Calculated properties

α-cristobalite SiO2(101) with 4.9 single silanols per nm², band of the antisymmetric C-H stretch of CH3 bonded to Ga (4 modes per cell) at the reacting site after the step Hf-O-H* + GaMe3 → Hf-O-GaMe2* + CH4 (earlier: HfCl4 binds at O-H and loses Cl as HCl, then H2O replaces the grafted group's Cl with OH, releasing HCl (three times)), 1.6 nm² cell; r²SCAN+rVV10 (remark: not checked against measurements; the product may have lower forms); infrared intensity (per cell, field normal to the surface) 11 km/mol